PBE run on WReO6 (P4/mmm) finished: lattice constant a = 3.814 Å, lattice constant c = 7.631 Å, density = 6.973 g/cm³, mean distance to the nearest neighbour = 1.899 Å, shortest distance from O to its first shell of neighbours = 1.887 Å, longest distance from O to its first shell of neighbours = 1.928 Å